{"formula": "bare W(110)", "case": "Cl atom (bonded to Si, and to W of the surface; one of 4 alike) of intact adsorbed Si2Cl6, coverage 0.88 per nm²", "xc": "PBEsol ΔSCF on r²SCAN+rVV10 geometries", "remark": "its lab check passed, but had no case like this; at best metastable, as a reacted form is lower", "Cl 2p3/2 core-level binding energy relative to E_F (calibrated against one experimental peak) [eV]": 200.40}
{"formula": "bare GaN(10-10)", "case": "Cl atom (in CH3AlCl; bonded to Al, and to Ga of the surface) of reacted AlMe2Cl (split into CH3AlCl (on Ga and N) and CH3 (on Ga)), coverage 1.01 per nm²", "xc": "HSE06 ΔSCF on r²SCAN+rVV10 geometries", "remark": "its lab check passed, but had no case like this; other products may be lower", "Cl 2p3/2 core ionization energy (relative to the vacuum level of the surface with no adsorbate, calibrated using one experimental peak) [eV]": 204.42}
{"formula": "bare Ru(0001)", "case": "Cl atom (bonded to Si, and to Ru of the surface; one of 2 alike) of intact adsorbed SiMeCl3, coverage 0.99 per nm²", "xc": "PBEsol ΔSCF on r²SCAN+rVV10 geometries", "remark": "its lab check passed, but had no case like this; at best metastable, as a reacted form is lower", "Cl 2p3/2 core-level binding energy relative to E_F (calibrated against one experimental peak) [eV]": 200.26}
{"formula": "clean CoSi2(111) surface with Si–Co–Si trilayer termination", "case": "Cl atom (in Cl3Nb; bonded to Nb) of reacted NbCl5 (split into Cl3Nb (on Co and Si) and 2 × Cl (on Si)), adsorbed at a surface density of 0.91 × 10¹⁴ per cm²", "xc": "r²SCAN ΔSCF on r²SCAN+rVV10 geometries", "remark": "its lab check passed, but had no case like this; other products may be lower", "Cl 2p3/2 core-level binding energy relative to E_F (calibrated against one experimental peak) [eV]": 197.63}
{"formula": "chlorinated rutile TiO2(110), with 2.6 terminal Cl and 2.6 bridging Cl per nm²", "case": "surface Cl atom (bonded to Cl and Ti; 0.1 Å above the adsorbate-free surface's top heavy atom) beside reacted F2 (split into 2 × F (on Ti)), adsorbed at a surface density of 0.87 × 10¹⁴ per cm²", "xc": "HSE06 ΔSCF on r²SCAN+rVV10 geometries", "remark": "its lab check passed, but had no case like this; other products may be lower; less sure, as electrons probably drifted into a level that the hole pulls down", "Cl 2p3/2 core ionization energy (relative to the vacuum level of the surface with no adsorbate, calibrated using one experimental peak) [eV]": 206.73}
{"formula": "bare NiAl(110)", "case": "Cl atom (bonded to Nb) of intact adsorbed NbCl5, coverage 1.08 per nm²", "xc": "r²SCAN ΔSCF on r²SCAN+rVV10 geometries", "remark": "its lab check passed, but had no case like this; a charge-transfer final state, so the main line may lie higher", "Cl 2p3/2 core-level binding energy relative to E_F (calibrated against one experimental peak) [eV]": 197.42}
{"formula": "0.25 ML O(fcc)/Ir(111)-(2×2)", "case": "Cl atom (bonded to Mo; Cl-Mo 2.29 Å) of intact adsorbed MoCl5, adsorbed at a surface density of 0.98 × 10¹⁴ per cm²", "xc": "RPBE ΔSCF on r²SCAN+rVV10 geometries", "remark": "its lab check passed, but had no case like this; may be in another magnetic state; at best metastable, as a reacted form is lower; a bond of the surface opens", "Cl 2p3/2 core-level binding energy relative to E_F (calibrated against one experimental peak) [eV]": 197.33}
{"formula": "SiO2 on Si(001) (model 2)", "case": "added Cl atom (bonded to 1 Si at 2.04 Å; 0.5 Å into the amorphous SiO2 from the interface) at a regular Si-Si bond with added Cl (charge 0; spin moment 1 μB; 1.0 Å into the Si from the interface) in a stack", "xc": "HSE06 ΔSCF", "remark": "atoms' shifts narrowly missed their lab check; one small model of the interface; the mean of any spin-split line; the named bond stays whole, and another breaks", "Si-VBM-referenced Cl 2p3/2 binding energy E_b with single-line calibration to experiment [eV]": 198.73}
{"formula": "uncovered (0001) face of cobalt", "case": "Cl atom (in Cl3OW; bonded to W, and to 2 Co of the surface) of reacted WOCl4 (split into Cl3OW (on Co) and Cl (on Co)), adsorbed at a surface density of 1.19 × 10¹⁴ per cm²", "xc": "RPBE ΔSCF on r²SCAN+rVV10 geometries", "remark": "its lab check passed, but had no case like this; other products may be lower", "Cl 2p3/2 core-level binding energy relative to E_F (calibrated against one experimental peak) [eV]": 198.92}
{"formula": "hydroxylated α-cristobalite SiO2(101) (single silanols, 4.9 OH/nm²)", "case": "Cl atom (in Cl3V; bonded to V) of the adsorbed product of the step O-H* + VCl4 → O-VCl3* + HCl, adsorbed at a surface density of 0.61 × 10¹⁴ per cm²", "xc": "PBEsol ΔSCF on r²SCAN+rVV10 geometries", "remark": "its lab check passed, but had no case like this; the product may have lower forms", "Cl 2p3/2 core ionization energy (relative to the vacuum level of the surface with no adsorbate, calibrated using one experimental peak) [eV]": 204.20}
{"formula": "bare (-111) surface of monoclinic ZrO2", "case": "Cl atom (in ClOS; bonded to S, and to Zr of the surface) of reacted SOCl2 (split into ClOS (on O and Zr) and Cl (on Zr)), adsorbed at a surface density of 0.75 × 10¹⁴ per cm²", "xc": "HSE06 ΔSCF on r²SCAN+rVV10 geometries", "remark": "its lab check passed, but had no case like this; other products may be lower", "Cl 2p3/2 core ionization energy (relative to the vacuum level of the surface with no adsorbate, calibrated using one experimental peak) [eV]": 204.02}
{"formula": "Si(100)-(2×1), with one Cl on each dimer atom", "case": "surface Cl atom (bonded to Zn of the adsorbate; 2.7 Å above the adsorbate-free surface's top heavy atom) beside reacted ZnMe2 (split into CH3ClZn (with Cl from the slab, with no bond to the surface) and CH3 (on Si)), coverage 0.85 per nm²", "xc": "PBEsol ΔSCF on r²SCAN+rVV10 geometries", "remark": "its lab check passed, but had no case like this; other products may be lower", "Cl 2p3/2 core ionization energy (relative to the vacuum level of the surface with no adsorbate, calibrated using one experimental peak) [eV]": 204.21}